Computed values

crystal  space group  system  theory  remark  defect formation enthalpy ΔHf [eV]
monoclinic Hg4Cd2Se3Te3  Cm  neutral Se on the Te site (next to 1 Cd and 3 Hg), 36-atom cell, from the pure elements  PET-MAD-S 1.6 (machine-learned potential)  -  -0.16
cubic CuNiTe  F-43m  neutral Te-site vacancy, 24-atom cell, from the pure elements  HSE06  doubtful: it includes the strain energy of another functional's geometry  3.46
trigonal In2PSb  P-3m1  neutral P-site vacancy (site 1 of 2), 36-atom cell, from the pure elements  r²SCAN+SOC  doubtful  0.89
La4Pt3Ni  Pmm2  neutral La vacancy (next to 1 Ni and 6 Pt), 32-atom cell, from the pure elements  r²SCAN  doubtful  3.05
triclinic Ba2Se3S  P1  neutral Se-site vacancy (site 3 of 3), 36-atom cell, from the pure elements  HSE06  doubtful: it includes the strain energy of another functional's geometry  0.92
hexagonal Y2TeS  P63/mmc  neutral native Te interstitial, 32-atom cell, from the pure elements  r²SCAN+SOC  doubtful: it includes the strain energy of another functional's geometry  3.70
monoclinic ZrHf3S5Te3  Pm  neutral Hf-site vacancy (4-fold site), 24-atom cell, from the pure elements  MACE-MPA-0+D3(BJ) (machine-learned potential)  -  5.24
monoclinic Ga2IrSr2  C2/m  neutral native Ga interstitial, 30-atom cell, from the pure elements  r²SCAN+SOC  doubtful: it includes the strain energy of another functional's geometry  0.70